When Tl2OsCl3Br3 (Fmm2) (+2.4% biaxial strain in the (001) plane) is calculated with SevenNet-l3i5 (machine-learned potential), the total energy per atom referenced to zero strain is 1.315 meV/atom and the avg. in-plane stress (+ = tension) is 0.268 GPa.
We ran RPBE on Sn3Si (P3m1) and found that its near-Fermi-level density of states (DOS, window half-width ≈ 0.2 eV) is 0.080 states/eV per atom.
We ran PET-OMat-S (machine-learned potential) on TaTi2ReS8 (P2/m) (remark: doubtful: it includes the strain energy of another functional's geometry) and found that its ΔHf is -1.0 eV/atom.
We ran MACE-MPA-0 (machine-learned potential) on Cd5S2SeTe2 (R3m) and found that its ΔHf is -0.5 eV/atom.
When TaNbAs2O10 (Pm) is calculated with PET-OMat-S+D3(BJ) (machine-learned potential), the minimum optical phonon frequency ω_min at the Γ point (imaginary modes negative) is 44.12 cm^-1.
When cobalt monogermanide (P6_3/mmc) is calculated with SevenNet-l3i5 (machine-learned potential), the atomic volume is 16 Å3/atom.
We ran DFT-PBE on alpha-germanium telluride (R3m) (-2% (0001) biaxial strain) and found that its total energy per atom referenced to zero strain is 6.337 meV/atom and its avg. in-plane stress (+ = tension) is -1.785 GPa.
When CdZnW2O8 (P2) (+1.5% (010) biaxial strain) is calculated with DFT-PBEsol, the maximum first-shell Zn–neighbour separation r_max is 2.267 angstrom and the strain perpendicular to the (010) plane is -1.734 %.